First-principles data

compound & symmetry & functional & result \\
\hline
UCrC$_2$ & Pnma, #62 & r2SCAN & formation energy -0.21 eV/atom \\
C$_5$H$_3$O$_2$N$_2$Cl & P1, #1 & r2SCAN+D4 & formation energy -0.06 eV/atom \\
Co3V3O8 & R-3m & r2SCAN & calculated band gap 0.00 eV \\
Mn$_7$Zr$_2$S$_{11}$ & C2/m, #12 & r2SCAN+rVV10 & density 4.03 g/cm³; energy above competing phases 51 meV/atom; cohesive energy 4.76 eV/atom \\